[r2SCAN+rVV10] layered hexagonal AlN co-doped with 16.7 cat% In and 16.7 cat% La, held flat, zero external stress, random alloy modelled by one Al32In8La8N48 SQS: average Bader charge of Al = 2.49 e, average Bader charge of In = 1.54 e, average Bader charge of La = 1.80 e, average Bader charge of N = -2.21 e
[DFT-r2SCAN] amorphous indium gallium zinc oxide with an atomic ratio of In:Ga:Zn = 1:3:6, O atom (bonded to 4 Zn; 3.51 Å from the defect) at an O vacancy holding one H (charge -1; as H on metal; the missing O was bonded to 1 Ga and 3 Zn; nearest metals Zn at 1.5 Å, Ga at 1.7 Å, Zn at 2.0 Å, Zn at 2.3 Å and Ga at 3.5 Å) (remark: not checked against measurements; a learned potential made the glass; metals trap two of the electrons, and in HSE06 such forms are almost never as stable as charge +1; without the cell's charged background, about 0.2 eV higher per unit of positive charge; with the core hole its sign may differ): initial-state O 1s core-level shift (CLS) from the mean O binding energy in the defect-free film = 0.22 eV, initial-state oxygen 1s core-electron binding energy minus that of the same atom without the defect = 0.01 eV
[r2SCAN-D4/SMD//B3LYP-D4] Ga(OH)2(H2O)–AsH2 + H3O⁺(aq) (Ga–As acid hydrolysis, GaAs cluster model), hydrolysis in 1 M etchant with 4 extra explicit solvent waters (remark: this method missed its lab check; includes the metal's uptake of water; the metal may hold too few waters): Gibbs free energy of the product complex relative to the separated reactants at 25 °C = -8.9 kJ mol⁻¹
[r2SCAN molecular dynamics] (001)-oriented fluorinated monoclinic HfO2 with 7.6 bridging F per nm², recoil ejection of Hf from the surface, kick 25° from the outward normal at a random open azimuth to the Hf atom, which has 4 Hf-O and 2 Hf-F bonds to the surface and lies 1.13 Å below the highest atom, 1.06 nm² cell at 0 K, one trajectory after a recoil of 30.67 eV, the departing fragment being the kicked atoms with any ligands that hung on them, less any that have broken away (remark: may be off, as the trajectory didn't conserve energy well): m_sph of the departing fragment at t = 288.87 fs = 0.00 μ_B, m_sph of the departing fragment at t = 322.61 fs = 0.00 μ_B, m_sph of the departing fragment at t = 375.05 fs = 0.00 μ_B
[DFT-HSE06] wurtzite AlN (P63mc, hexagonal), pair made of a boron dopant on an aluminum site and a calcium dopant on an aluminum site, charge +1, spin 1, about C1 symmetry, nucleus: N with 3 Al at 1.88 to 1.95 Å and 1 Ca at 2.92 Å, with the most spin: local p-channel spin population (PAW-sphere projection) = 0.520 electrons
[rev-vdW-DF2] TiN(111) capped by a complete O layer occupying the sites the next N layer would take, one O in three bearing H, band of the symmetric Mo-O stretch of O bonded to Mo (one mode per cell) at the reacting site after the step O-H* + MoO2Cl2 → O-MoO2Cl* + HCl, cell area 0.9 nm² (remark: not checked against measurements; an idealized termination; the product may have lower forms): infrared band strength per cell for out-of-plane polarisation = 44 km/mol
[PBEsol on r2SCAN geometries] IrAl (Pm-3m), Co migration by the vacancy mechanism, on Al's site, paired with a vacancy of Al (remark: not checked against measurements; activation energies built on it missed their lab check): migration energy for three-dimensional diffusion = 2.87 eV, highest transition-state energy among the impurity hops, referenced to the ground-state impurity–vacancy complex = 2.87 eV
[RPBE//rev-vdW-DF2] reaction BH3* + F* → BH2* + HF* on Rh(111) precovered with 11.9 F per nm², surface cell area 1.01 nm² (remark: not checked against measurements; an adsorbed state may be short-lived): reaction energy E_rxn, non-interacting separate adsorbates = -2.46 eV
[PBE0-D3(BJ) on r2SCAN+rVV10 geometries] amorphous-phase La2Si2O7, reaction La-O + H2S → La-SH + H-O of one molecule with one La-O bond, site-averaged over 2 representative bonds (remark: the same calculation in r2SCAN+rVV10 missed its lab check on reaction energies; a learned potential made the glass; the search is unsure in glasses with a metal; at some sites the attacked bond doesn't fully break): ΔrE relative to the infinitely separated molecule and glass, negative if exoergic = 0.88 eV
[DFT-HSE06] oxygen vacancy with incorporated hydrogen near the interface between amorphous HfO2 and the amorphous Al2O3 beneath it, in the amorphous Al2O3, 0.9 Å away from interface 1 (remark: one site in one model): total spin magnetisation in charge state +1 = 0.00 μ_B, H–Al bond length, the shortest bond of the H atom, in charge state +1 = 1.689 Å, intrinsic atomic orbital (IAO) partial charge of H in charge state +1 = -0.29 e
[r2SCAN on r2SCAN+rVV10 geometries] hydroxylated α-Al2O3(0001) surface with 15.3 bridging OH groups per nm², intact adsorbed Ga(NMe2)3, at a coverage of 0.73/nm²: ΔE_vac (adsorbate-covered minus adsorbate-free surface) = 0.29 eV
[ωB97M(2) with measured sublimation enthalpies and rev-vdW-DF2's formation energy of the solid] reaction Mo(C6H6)2(g) + 8/3 SiH3Cl(g) → MoSi2(s) + 2 C6H6(g) + 2/3 SiCl4(g) + 4 H2(g) (remark: the same calculation in ωB97M-V missed its lab check): ΔrH(298 K) = -3.18 eV
[r2SCAN-D4/SMD//B3LYP-D4] Ge–Si bond cleavage in GeH(OH)2-SiH3 (a cluster model of SiGe) by NH2O⁻ in aqueous solution, with 3 extra explicit water molecules and 1 M etchant, via an associative route (remark: this method missed its lab check; the change with temperature is unreliable; ωB97M-V's barriers for Ge and SiGe are far above those from measured etch rates): decadic logarithm of the Eyring–Polanyi rate per bond in s⁻¹ at 80 °C with etchant at 1 mol dm⁻³ = -1.2
[DFT-r2SCAN] cubic In2O3, pair made of a molybdenum dopant on an indium site and a native oxygen interstitial, charge 0, C1 symmetry, local vibrational mode: the 4th highest of 6, mostly of atoms other than the defect's O (remark: its lab check passed, but had no case like this; may lie within the host's longitudinal optical band): mode frequency (harmonic) = 657 cm⁻¹, harmonic wavenumber after ¹⁶O → ¹⁸O isotopic substitution of the defect's oxygen = 654 cm⁻¹, harmonic wavenumber after ¹⁶O → ¹⁸O isotope substitution at an O site 2.49 Å from the defect O atom = 646 cm⁻¹
[DFT-HSE06] monoclinic ZrO2, pair made of a chlorine dopant on an oxygen site and an yttrium dopant on a zirconium site, charge +1, spin 1/2, on the O site with 3 Zr at a mean 2.09 Å, about C1 symmetry, nucleus: O with 3 Zr at 2.21 to 2.30 Å and 1 Cl at 2.37 Å, with the most spin (remark: this charge is never the stable one): principal component of A(¹⁷O) with the smallest absolute value = 68.2 MHz, oxygen-17 hyperfine interaction tensor eigenvalue with the middle absolute value = 68.9 MHz, largest-magnitude principal value of the ¹⁷O hyperfine tensor = -287 MHz, core spin-polarisation contribution to A_iso(¹⁷O) = 102 MHz
[DFT-r2SCAN] Sc in the Mo Σ17 (530)[001] symmetric tilt GB (bcc), Mo substitutional site, 2.6 Å off the boundary plane, 1 solute/0.87 nm² (remark: this method missed its lab check): energy of the segregated solute minus that of the solute on a substitutional site in bulk Mo = 0.23 eV
[RPBE//rev-vdW-DF2] elementary step Rh(CH2CHCH2)(CO)2* → Rh(CH2CHCH2)(CO)* + CO* on RhAl(110) (Al/Rh termination) precovered with 2.0 CH2CHCH2 per nm², surface cell area 1.01 nm²: forward activation barrier from the adsorbed reactant = 0.06 eV, ETS − E(gas-phase reactant) = -0.65 eV, transition-state energy relative to that on the clean surface, both referenced to the gas phase = 0.62 eV
[r2SCAN ΔSCF on r2SCAN+rVV10 geometries] bare Ge(100) in the p(2×2) buckled-dimer reconstruction, surface Ge atom (bonded to 2 Ge, and to O of the adsorbate; 0.8 Å below the adsorbate-free surface's top heavy atom) beside adsorbed atomic O, at a coverage of 0.78/nm² (remark: a 3p hole stands in for the 3d one; a bond of the surface opens): ΔBE_initial(Ge 3d5/2) vs. substrate peak = 0.68 eV
[DFT-PBEsol] single W adatom on Rh(1 ML, pseudomorphic)/Ir(111) (remark: not checked against measurements; the added element's arrangement is assumed): activation energy for adatom hopping along the easiest direction = 0.551 eV
[rev-vdW-DF2//r2SCAN+rVV10] CO adsorbed on GaN(0001) with 3/4 ML Cl (three Cl per four top Ga atoms), molecularly adsorbed at 0.95 per nm² (remark: not checked against measurements; distant slab atoms move, so it may depend on the cell's size; the slab has an unscreened polarization field): ΔE_ads (negative means binding) = -0.08 eV
[DFT-PBEsol] polar orthorhombic (Pca21) Hf0.5Zr0.5O2 with Sr on 6.25% of the cation sites and Ta on 12.5% of the cation sites, stress-free, one quasi-random Hf13Zr13Ta4Sr2O64 cell (remark: not checked against measurements): mean high-frequency relative permittivity = 5.36
[LAK on r2SCAN geometries] amorphous indium gallium zinc oxide with an atomic ratio of In:Ga:Zn = 2:1:3, O atom (bonded to 3 In; 2.93 Å from the defect) at an O vacancy holding two H (charge 0; as two H on metals; the missing O was bonded to 1 Ga and 3 Zn; nearest metals Zn at 1.9 Å, Zn at 2.0 Å, Zn at 2.5 Å, Ga at 3.2 Å and Zn at 3.3 Å) (remark: such values missed their lab check; a learned potential made the glass): ¹⁷O quadrupolar coupling constant C_Q = 4.83 MHz
[ωB97X-D3(BJ)] product complex of the gas-phase abstraction Al(CH3CH(CH3)O)(CH3)2 + CF3 → Al(CH3CH(CH2)O)(CH3)2 + CHF3, calculated as a doublet: interatomic distance R(C-H) for the bond cleaved during the reaction = 2.89 Å, Mayer bond order of the C–H bond broken in the reaction = 0.00, r(C–H) for the bond made in the reaction = 1.10 Å, C-H MBO (bond formed on reaction) = 0.96
[r2SCAN on HSE06 geometries] Ga1 In1 O4 Zn1 (P2/m, monoclinic), osmium dopant on a gallium site, Ga and Zn ordered in rows, charge 0, spin 3/2, about Cs symmetry, nucleus: O with 1 Ga at 1.84 Å, 1 Os at 1.96 Å and 1 Zn at 2.03 Å, 1.96 Å from the atom with the most spin, mean of 2 alike: e²qQ/h for ¹⁷O = 4.50 MHz, N↑ − N↓ in the atom's Voronoi cell = 0.188 electrons